Calculated properties

At the PBEsol on HSE06 geometries level, the H_i–C_i center in diamond (C) (charge 0, spin 1/2, about Cs symmetry, nucleus: C with 1 H at 1.01 Å and 3 C at 1.32 to 1.44 Å, part of the defect, 1.32 Å from the atom with the most spin) shows an isotropic ¹³C hyperfine coupling a of -20.0 MHz, an axial ¹³C hyperfine coupling b (A∥ = a + 2b) of -2.51 MHz and a net spin on the atom (in its Voronoi cell) of 0.009 electrons.